We ran r2SCAN meta-GGA on trigonal BaCuIO6 (P312) and found that its calculated smallest valence-to-conduction band separation at the same k-point is 1.41 eV and its calculated E_gap with SO coupling is 1.34 eV.
When triclinic C8H32N4O16P4 (P-1) is calculated with HSE06 hybrid DFT, the calculated smallest valence-to-conduction band separation at the same k-point is 7.51 eV and the calculated E_gap with SO coupling is 7.47 eV.
When triclinic rubidium sodium beryllium oxide (Rb7NaBe2O6) (P-1) is calculated with r2SCAN meta-GGA, the calculated smallest valence-to-conduction band separation at the same k-point is 2.62 eV.
We ran r2SCAN meta-GGA on cubic terbium dysprosium nitride (Tb3DyN4) (Pm-3m) (remark: 4f levels left out) and found that its calculated smallest valence-to-conduction band separation at the same k-point is 0.33 eV.
We ran HSE06 hybrid DFT on monoclinic C14H12N2NiO2 (P21/c) and found that its calculated smallest valence-to-conduction band separation at the same k-point is 2.97 eV and its calculated E_gap with SO coupling is 2.96 eV.
When monoclinic rubidium potassium hydride (RbK4H5) (C2/m) is calculated with HSE06 hybrid DFT, the calculated smallest valence-to-conduction band separation at the same k-point is 4.32 eV and the calculated E_gap with SO coupling is 4.32 eV.
We ran HSE06 hybrid DFT on triclinic SrHgAs2O7 (P-1) and found that its calculated smallest valence-to-conduction band separation at the same k-point is 3.26 eV, its calculated E_gap with SO coupling is 3.15 eV and its calculated minimum direct band gap with spin-orbit coupling is 3.21 eV.
We ran r2SCAN meta-GGA on rhombohedral AcGa3(BO3)4 (R32) and found that its calculated smallest valence-to-conduction band separation at the same k-point is 5.07 eV and its calculated E_gap with SO coupling is 5.04 eV.
We ran HSE06 hybrid DFT on orthorhombic iron scandium neptunium oxide (FeSc2NpO8) (Cmmm) and found that its calculated smallest valence-to-conduction band separation at the same k-point is 2.50 eV and its calculated E_gap with SO coupling is 2.30 eV.
We ran HSE06 hybrid DFT on RbSrCoH6 (F-43m) and found that its calculated smallest valence-to-conduction band separation at the same k-point is 4.33 eV and its calculated E_gap with SO coupling is 4.27 eV.
When orthorhombic potassium copper selenide (KCuSe) (Cmcm) is calculated with HSE06 hybrid DFT, the calculated smallest valence-to-conduction band separation at the same k-point is 2.62 eV and the calculated E_gap with SO coupling is 2.51 eV.
When monoclinic Sr6PN2Cl3 (C2/m) is calculated with HSE06 hybrid DFT, the calculated smallest valence-to-conduction band separation at the same k-point is 2.58 eV and the calculated E_gap with SO coupling is 2.58 eV.
When monoclinic lanthanum bismuth rhodium oxide (La2BiRhO6) (P21/c) is calculated with HSE06 hybrid DFT, the calculated smallest valence-to-conduction band separation at the same k-point is 2.74 eV, the calculated E_gap with SO coupling is 2.31 eV and the calculated minimum direct band gap with spin-orbit coupling is 2.57 eV.
We ran HSE06 hybrid DFT on triclinic C3H20Cl2N2O5Pt (P-1) and found that its calculated smallest valence-to-conduction band separation at the same k-point is 3.75 eV, its calculated E_gap with SO coupling is 3.75 eV and its calculated minimum direct band gap with spin-orbit coupling is 3.75 eV.
When orthorhombic lithium actinium vanadium nitride (LiAcVN3) (Cmcm) is calculated with HSE06 hybrid DFT, the calculated smallest valence-to-conduction band separation at the same k-point is 1.75 eV, the calculated E_gap with SO coupling is 1.43 eV and the calculated minimum direct band gap with spin-orbit coupling is 1.75 eV.
When monoclinic sodium protactinium sulfide (Na2PaS3) (C2/m) is calculated with HSE06 hybrid DFT, the calculated smallest valence-to-conduction band separation at the same k-point is 2.23 eV.